Relaxed structures from a DFT study of interstitial Li at the perfect basal screw dislocation in AlN (P63mc)

They can include metastable forms and reference structures, such as a clean host or a free molecule. Learned potentials proposed many of the starting structures, and made any amorphous part.

The defect in the dipole's cell (Al288LiN288, charge +1), relaxed in r2SCAN:
577
Lattice="16.2484 -14.9327 1.5532 16.1962 14.9327 -1.5536 0 0 12.4276" pbc="T T T"
N 22.732 7.171 -0.656
Al 10.129 7.76 -0.594
Al 20.938 7.768 -0.48
N 20.943 9.665 -0.458
N 20.935 4.703 -0.374
Al 11.943 5.284 -0.384
N 11.928 7.187 -0.437
N 17.334 7.178 -0.367
Al 15.541 7.758 -0.356
N 15.545 9.653 -0.356
Al 11.935 10.227 -0.447
Al 17.341 10.247 -0.355
N 15.542 4.692 -0.279
Al 17.335 5.282 -0.292
N 17.338 12.145 -0.287
Al 15.557 12.731 -0.255
N 11.927 2.196 -0.162
Al 20.903 2.808 -0.226
N 17.319 2.199 -0.12
Al 15.53 2.793 -0.131
N 15.557 -0.293 0.12
Al 17.341 0.301 0.095
N 20.936 -0.308 0.182
Al 11.958 0.293 0.16
Al 22.682 0.326 0.249
N 3.77 2.199 0.18
Al 29.064 2.807 0.176
N 17.349 -2.782 0.29
Al 15.556 -2.191 0.266
N 25.404 2.182 0.328
N 11.963 -2.793 0.359
Al 20.946 -2.206 0.386
N 10.199 -0.303 0.353
Al 10.177 -2.189 0.504
Al 7.441 2.79 0.516
N 10.163 -5.267 0.625
Al 22.75 -4.682 0.628
N 22.746 -2.778 0.601
N 7.437 4.688 0.581
Al 25.447 5.281 0.606
N 26.379 -5.261 0.944
Al 6.539 -4.67 0.931
N 9.211 7.176 0.943
Al 23.645 7.768 0.873
N 6.526 -2.772 0.96
Al 23.655 2.794 1.041
N 23.665 4.684 0.973
Al 9.222 5.271 0.956
N 20.029 7.184 1.091
Al 12.84 7.761 1.126
N 12.841 9.659 1.11
Al 20.034 10.251 1.113
N 28.173 -2.792 1.174
Al 26.331 -2.311 1.153
Al 4.737 -2.199 1.171
N 26.43 -0.362 1.179
N 9.177 2.193 1.237
N 12.849 4.691 1.195
Al 20.026 5.292 1.18
N 14.634 7.177 1.196
Al 18.235 7.767 1.178
N 18.238 9.662 1.189
Al 14.64 10.241 1.194
Al 6.481 0.326 1.302
N 18.236 4.695 1.269
Al 14.641 5.279 1.259
N 14.632 12.14 1.267
Al 18.237 12.736 1.275
N 4.719 -0.302 1.371
N 31.771 -0.304 1.425
Al 28.195 0.314 1.431
N 14.627 2.199 1.44
N 19.999 2.198 1.369
Al 12.839 2.795 1.377
Al 18.217 2.797 1.41
Al 1.12 0.298 1.454
N 14.641 -12.75 1.664
Al 18.24 -12.136 1.695
N 12.873 -0.297 1.729
N 18.246 -0.296 1.675
Al 14.651 0.298 1.655
Al 20.024 0.308 1.688
N 28.145 2.192 1.715
N 18.252 -10.239 1.839
N 14.658 -2.784 1.836
Al 18.247 -2.194 1.836
Al 4.68 2.806 1.776
N 12.871 -10.242 1.915
Al 14.665 -9.645 1.851
Al 20.044 -9.643 1.927
N 14.655 -7.753 1.915
Al 18.249 -7.163 1.931
N 18.252 -5.268 1.922
Al 14.657 -4.678 1.917
N 20.04 -2.787 1.939
Al 12.866 -2.193 1.884
Al 9.222 0.277 1.899
N 6.434 2.179 1.936
Al 26.37 2.808 1.894
N 20.044 -7.749 2.017
Al 12.862 -7.161 1.987
N 12.864 -5.271 2
Al 20.045 -4.684 1.997
N 23.735 -0.303 1.952
N 9.239 -2.774 2.102
N 26.378 4.685 2.111
Al 6.5 5.266 2.125
N 9.243 -7.757 2.171
Al 23.658 -7.182 2.237
N 23.662 -5.278 2.208
Al 9.249 -4.673 2.194
Al 23.644 -2.197 2.18
N 7.457 -5.264 2.459
Al 25.449 -4.726 2.5
Al 7.457 -2.186 2.502
Al 22.73 5.275 2.538
N 22.731 7.171 2.451
Al 10.133 7.749 2.517
N 25.415 -2.821 2.627
N 10.156 4.687 2.555
Al 20.938 7.768 2.627
N 20.943 9.665 2.649
N 3.828 -2.785 2.725
N 7.501 -0.29 2.71
N 22.661 2.171 2.718
N 20.936 4.702 2.733
Al 11.945 5.28 2.724
N 11.931 7.177 2.671
N 17.331 7.179 2.739
Al 15.538 7.764 2.748
N 15.538 9.66 2.745
Al 11.935 10.231 2.661
Al 17.335 10.25 2.749
Al 29.091 -2.205 2.78
Al 25.445 0.267 2.765
Al 10.152 2.799 2.779
N 15.541 4.69 2.828
Al 17.333 5.284 2.815
N 17.327 12.146 2.816
Al 15.537 12.733 2.842
N 29.101 -0.309 2.933
N 11.928 2.195 2.945
Al 20.904 2.806 2.881
N 2.024 -0.297 2.982
Al 3.808 0.309 2.972
Al 30.883 0.293 3.006
N 17.319 2.199 2.987
Al 15.53 2.792 2.976
N 17.336 -12.739 3.223
Al 15.552 -12.143 3.236
N 15.557 -0.293 3.227
Al 17.34 0.301 3.203
N 20.945 -0.305 3.287
Al 11.958 0.293 3.267
N 3.771 2.199 3.287
Al 29.063 2.798 3.289
N 15.559 -10.247 3.387
Al 17.352 -9.648 3.4
N 17.348 -2.782 3.398
Al 15.555 -2.191 3.374
Al 22.703 0.323 3.358
N 25.403 2.176 3.426
N 20.952 -10.229 3.48
Al 11.969 -9.642 3.497
N 11.954 -7.752 3.548
N 17.348 -7.754 3.476
Al 15.555 -7.162 3.47
N 15.557 -5.269 3.471
Al 17.349 -4.678 3.467
N 11.963 -2.793 3.466
Al 20.939 -2.203 3.496
N 10.199 -0.304 3.459
Al 20.951 -7.17 3.589
N 20.954 -5.272 3.569
Al 11.96 -4.684 3.561
Al 10.177 -2.189 3.611
Al 7.441 2.789 3.623
Al 10.158 -7.163 3.709
N 10.163 -5.268 3.732
Al 22.743 -4.682 3.737
N 22.726 -2.78 3.714
N 7.437 4.685 3.688
Al 25.448 5.278 3.714
N 22.746 -7.766 3.766
Al 6.539 -4.67 4.038
Al 23.646 7.768 3.98
N 26.388 -5.285 4.051
N 6.526 -2.772 4.067
Al 23.662 2.789 4.14
N 23.665 4.681 4.078
Al 9.222 5.267 4.063
N 9.211 7.168 4.051
Al 26.396 -2.205 4.187
N 20.028 7.184 4.197
Al 12.841 7.759 4.232
N 12.843 9.655 4.219
Al 20.032 10.251 4.219
N 28.182 -2.805 4.3
Al 4.737 -2.199 4.278
N 26.424 -0.319 4.306
N 9.177 2.192 4.344
N 12.849 4.69 4.304
Al 20.025 5.291 4.286
N 14.635 7.177 4.302
Al 18.233 7.768 4.284
N 18.236 9.663 4.293
Al 14.638 10.243 4.3
Al 6.481 0.325 4.409
N 18.235 4.695 4.375
Al 14.642 5.279 4.366
N 14.634 12.14 4.378
Al 18.232 12.736 4.378
N 4.72 -0.302 4.477
N 31.782 -0.302 4.537
Al 28.183 0.287 4.503
N 14.628 2.198 4.547
N 19.999 2.198 4.476
Al 12.84 2.794 4.485
Al 18.217 2.797 4.517
Al 1.124 0.298 4.564
N 14.648 -12.742 4.772
Al 18.239 -12.137 4.801
N 12.873 -0.298 4.836
N 18.248 -0.295 4.781
Al 14.651 0.298 4.763
Al 20.028 0.309 4.792
N 28.148 2.185 4.823
N 18.251 -10.239 4.946
N 14.658 -2.785 4.944
Al 18.245 -2.194 4.944
Al 4.681 2.806 4.883
N 12.871 -10.246 5.021
Al 14.664 -9.649 4.958
Al 20.043 -9.643 5.034
N 14.655 -7.756 5.022
Al 18.248 -7.163 5.038
N 18.25 -5.268 5.029
Al 14.657 -4.679 5.024
N 20.035 -2.787 5.048
Al 12.866 -2.193 4.991
Al 9.222 0.277 5.006
N 6.435 2.178 5.043
Al 26.374 2.797 4.995
N 20.042 -7.75 5.125
Al 12.862 -7.162 5.095
N 12.864 -5.272 5.107
Al 20.043 -4.684 5.104
N 23.728 -0.302 5.058
N 9.239 -2.775 5.209
N 26.378 4.68 5.218
Al 6.501 5.269 5.23
N 9.243 -7.759 5.278
Al 23.664 -7.176 5.343
N 23.673 -5.27 5.311
Al 9.25 -4.674 5.301
Al 23.669 -2.198 5.272
N 7.457 -5.264 5.566
Al 25.466 -4.692 5.583
Al 7.458 -2.186 5.609
Al 22.73 5.273 5.643
N 22.731 7.17 5.558
Al 10.133 7.753 5.617
N 25.455 -2.788 5.681
N 10.156 4.687 5.663
Al 20.938 7.768 5.733
N 3.825 -2.785 5.83
N 7.502 -0.291 5.817
N 22.66 2.171 5.823
N 20.935 4.702 5.839
Al 11.944 5.28 5.83
N 11.931 7.178 5.778
N 17.332 7.179 5.846
N 20.943 9.665 5.754
Al 11.936 10.234 5.764
Al 29.093 -2.207 5.884
Al 25.441 0.271 5.873
Al 10.152 2.799 5.886
N 15.541 4.69 5.934
Al 17.333 5.284 5.921
Al 15.538 7.764 5.853
N 15.539 9.66 5.852
Al 17.335 10.25 5.855
N 17.329 12.146 5.923
Al 15.539 12.733 5.945
N 29.099 -0.311 6.029
Al 20.904 2.806 5.987
N 2.029 -0.298 6.09
Al 3.81 0.309 6.079
Al 30.88 0.292 6.107
N 11.928 2.195 6.053
N 17.319 2.199 6.094
Al 15.53 2.792 6.083
N 17.34 -12.737 6.331
Al 15.555 -12.141 6.344
N 15.557 -0.293 6.334
Al 17.341 0.301 6.309
N 20.943 -0.305 6.395
Al 11.958 0.293 6.374
N 3.772 2.2 6.394
Al 29.063 2.796 6.388
N 15.56 -10.246 6.495
Al 17.352 -9.647 6.507
N 17.347 -2.782 6.506
Al 15.555 -2.191 6.481
Al 22.701 0.322 6.458
N 25.402 2.178 6.537
N 20.953 -10.228 6.587
Al 11.968 -9.646 6.603
N 17.349 -7.753 6.583
Al 15.555 -7.162 6.576
N 15.557 -5.269 6.578
Al 17.349 -4.678 6.574
N 11.962 -2.793 6.573
Al 20.946 -2.203 6.598
N 10.199 -0.303 6.567
N 11.954 -7.754 6.655
Al 20.953 -7.169 6.694
N 20.959 -5.27 6.673
Al 11.959 -4.684 6.668
Al 10.177 -2.189 6.717
Al 7.441 2.791 6.731
Al 10.158 -7.164 6.816
N 10.163 -5.268 6.839
Al 22.749 -4.681 6.838
N 22.738 -2.779 6.811
N 7.438 4.689 6.795
Al 25.448 5.275 6.819
N 22.748 -7.763 6.871
N 26.387 -5.279 7.147
Al 6.539 -4.671 7.144
Al 23.645 7.767 7.086
N 6.526 -2.772 7.173
Al 23.662 2.79 7.241
N 23.664 4.682 7.185
Al 9.223 5.272 7.169
N 9.213 7.176 7.157
Al 26.398 -2.202 7.257
N 20.029 7.183 7.304
Al 12.841 7.761 7.337
N 12.843 9.659 7.327
Al 20.034 10.251 7.325
N 28.184 -2.803 7.413
Al 4.736 -2.199 7.383
N 26.426 -0.316 7.423
N 12.849 4.691 7.411
Al 20.026 5.291 7.393
N 14.634 7.177 7.407
Al 18.235 7.767 7.39
N 18.238 9.662 7.399
Al 14.641 10.242 7.405
Al 6.482 0.326 7.516
N 9.177 2.193 7.452
N 18.236 4.695 7.482
Al 14.642 5.279 7.472
N 14.636 12.141 7.487
Al 18.237 12.737 7.481
N 4.72 -0.301 7.585
N 31.787 -0.302 7.639
Al 28.185 0.29 7.584
N 20 2.198 7.583
Al 12.839 2.795 7.592
Al 18.217 2.797 7.623
Al 1.128 0.299 7.667
N 14.628 2.199 7.654
N 14.65 -12.741 7.88
Al 18.242 -12.135 7.908
N 12.873 -0.297 7.943
N 18.248 -0.295 7.888
Al 14.651 0.298 7.869
Al 20.027 0.308 7.898
N 28.151 2.188 7.931
Al 4.681 2.807 7.99
N 12.871 -10.246 8.128
N 18.253 -10.237 8.053
Al 14.664 -9.648 8.064
Al 20.045 -9.641 8.141
N 14.655 -7.754 8.129
Al 18.25 -7.162 8.145
N 18.253 -5.267 8.135
Al 14.657 -4.679 8.131
N 14.658 -2.784 8.051
Al 12.866 -2.193 8.098
Al 18.249 -2.194 8.05
Al 9.222 0.277 8.113
Al 26.374 2.795 8.1
N 20.045 -7.748 8.231
Al 12.862 -7.161 8.2
N 12.864 -5.271 8.214
Al 20.047 -4.683 8.21
N 20.042 -2.786 8.153
N 23.732 -0.302 8.17
N 6.435 2.18 8.15
N 9.239 -2.774 8.316
N 26.378 4.678 8.327
Al 6.502 5.27 8.338
N 9.243 -7.761 8.385
Al 23.663 -7.176 8.449
N 23.67 -5.271 8.417
Al 9.249 -4.673 8.408
Al 23.662 -2.195 8.369
N 7.457 -5.265 8.673
Al 25.461 -4.705 8.674
Al 7.457 -2.185 8.715
Al 22.73 5.273 8.749
N 22.732 7.17 8.665
Al 10.132 7.761 8.724
N 25.446 -2.799 8.752
N 10.156 4.69 8.77
Al 20.938 7.768 8.84
N 3.828 -2.785 8.936
N 7.501 -0.29 8.925
N 22.662 2.174 8.931
N 20.935 4.703 8.947
Al 11.944 5.284 8.937
N 11.93 7.185 8.885
N 20.942 9.665 8.862
Al 11.938 10.234 8.869
Al 29.097 -2.2 8.985
Al 25.447 0.269 8.983
Al 10.152 2.801 8.993
N 15.541 4.692 9.042
Al 17.335 5.283 9.028
N 17.334 7.178 8.953
Al 15.541 7.759 8.957
N 15.546 9.654 8.954
Al 17.341 10.247 8.96
N 17.339 12.145 9.027
Al 15.558 12.732 9.042
N 29.114 -0.302 9.11
Al 20.905 2.807 9.093
N 2.025 -0.297 9.199
Al 3.809 0.31 9.187
Al 30.894 0.297 9.202
N 11.928 2.197 9.16
N 17.319 2.199 9.201
Al 15.53 2.793 9.19
N 17.342 -12.737 9.437
Al 15.559 -12.138 9.447
N 15.557 -0.293 9.441
Al 17.341 0.301 9.415
N 20.943 -0.305 9.502
Al 11.958 0.294 9.481
N 3.771 2.2 9.501
Al 29.075 2.827 9.479
N 15.562 -10.243 9.602
Al 17.354 -9.646 9.613
N 17.349 -2.782 9.612
Al 15.556 -2.191 9.587
Al 22.697 0.326 9.561
N 20.953 -10.227 9.694
Al 11.966 -9.639 9.705
N 17.35 -7.752 9.69
Al 15.557 -7.16 9.682
N 15.558 -5.267 9.685
Al 17.351 -4.677 9.68
N 11.962 -2.793 9.68
Al 20.95 -2.203 9.706
N 10.199 -0.303 9.674
N 25.408 2.166 9.654
N 11.953 -7.749 9.76
Al 20.954 -7.167 9.802
N 20.962 -5.267 9.781
Al 11.959 -4.684 9.774
Al 10.177 -2.189 9.824
Al 7.442 2.791 9.837
Al 10.157 -7.162 9.921
N 10.163 -5.267 9.946
Al 22.752 -4.677 9.947
N 22.748 -2.774 9.922
N 7.439 4.689 9.902
Al 25.448 5.279 9.925
N 22.749 -7.761 9.979
Al 23.645 7.768 10.193
N 26.386 -5.263 10.254
Al 6.539 -4.67 10.251
N 6.526 -2.772 10.281
Al 26.365 -2.258 10.301
N 23.666 4.682 10.292
Al 9.223 5.274 10.276
N 9.214 7.18 10.263
Al 23.66 2.792 10.351
N 20.029 7.184 10.411
Al 12.841 7.763 10.444
N 12.849 9.667 10.432
Al 20.034 10.251 10.433
N 28.182 -2.787 10.528
Al 4.737 -2.199 10.491
N 26.453 -0.327 10.548
N 12.849 4.694 10.518
Al 20.026 5.292 10.5
N 14.636 7.181 10.515
Al 18.235 7.767 10.498
N 18.237 9.663 10.508
Al 14.662 10.217 10.514
Al 6.481 0.326 10.623
Al 28.232 0.371 10.618
N 9.177 2.193 10.558
N 18.236 4.695 10.589
Al 14.642 5.281 10.58
N 14.69 12.116 10.593
Al 18.237 12.735 10.592
N 4.72 -0.302 10.692
N 20 2.198 10.69
Al 12.839 2.796 10.699
Al 18.217 2.797 10.73
N 31.773 -0.303 10.75
Al 1.122 0.299 10.778
N 14.627 2.2 10.761
N 14.652 -12.738 10.984
Al 18.24 -12.136 11.016
N 18.247 -0.295 10.995
Al 14.651 0.298 10.976
Al 20.025 0.308 11.004
N 28.162 2.217 11.022
N 12.873 -0.297 11.05
Al 4.68 2.806 11.097
N 12.875 -10.229 11.231
N 18.252 -10.238 11.16
Al 14.669 -9.642 11.171
Al 20.044 -9.641 11.248
N 14.657 -7.751 11.236
N 18.253 -5.267 11.242
Al 14.657 -4.679 11.237
N 14.658 -2.784 11.157
Al 12.866 -2.193 11.205
Al 18.249 -2.194 11.157
Al 9.222 0.278 11.22
Al 26.378 2.807 11.206
N 20.044 -7.748 11.338
Al 12.862 -7.162 11.307
Al 18.249 -7.162 11.252
N 12.865 -5.272 11.321
Al 20.047 -4.683 11.316
N 20.043 -2.786 11.259
N 23.719 -0.293 11.274
N 6.435 2.18 11.257
N 9.239 -2.774 11.423
N 26.379 4.683 11.433
Al 6.501 5.269 11.444
N 9.243 -7.758 11.491
N 23.677 -5.263 11.527
Al 9.249 -4.673 11.515
Al 23.672 -2.191 11.49
Al 23.664 -7.172 11.557
N 7.457 -5.264 11.78
Al 25.467 -4.691 11.794
Al 7.457 -2.185 11.822
N 25.482 -2.772 11.886
N 10.156 4.69 11.876
Al 22.73 5.274 11.857
N 3.828 -2.785 12.045
N 7.501 -0.29 12.031
N 22.661 2.173 12.043
Al 29.188 -2.286 12.092
Li 27.296 -1.075 12.073
Al 25.372 0.324 12.094
Al 10.152 2.801 12.1
N 29.059 -0.332 12.22
N 2.024 -0.299 12.305
Al 3.808 0.309 12.293
Al 30.865 0.286 12.318
N 17.338 -12.738 12.545
Al 15.554 -12.142 12.558
N 15.559 -10.246 12.71
Al 17.353 -9.647 12.721
N 20.953 -10.228 12.801
Al 11.969 -9.64 12.815
N 17.349 -7.753 12.797
Al 15.557 -7.16 12.791
N 15.558 -5.267 12.792
Al 17.351 -4.677 12.787
N 11.954 -7.75 12.869
Al 20.953 -7.169 12.908
N 20.96 -5.269 12.888
Al 11.96 -4.684 12.881
Al 10.158 -7.161 13.029
N 22.748 -7.763 13.083
